DFT-HSE06 predicts that Si_La–Ge_La in hexagonal La2O3 (charge +1, spin 1/2, about C1 symmetry, nucleus: La with 7 O at 2.31 to 3.01 Å, 4.88 Å from the atom with the most spin) (remark: this charge is never the stable one; the isotropic part lacks core polarization) has an eigenvalue of the ¹³⁹La hyperfine interaction tensor with the smallest absolute value of 10.5 MHz, an intermediate-magnitude principal value of the ¹³⁹La hyperfine tensor of 10.6 MHz and a largest-magnitude principal value of the ¹³⁹La hyperfine tensor of 17.7 MHz.